| Formula | Symmetry | Theory | Volume [Å³/atom] |
|---|---|---|---|
| Th2AlSn | #225 | r2SCAN meta-GGA | 27.9 |
| Ti2B2C | #166 | DFT (PBE) | 9.2 |
| KSnBr3 | Pnma | HSEsol | 31.7 |
| OsRhGeP7 | #1 | r2SCAN meta-GGA | 16.0 |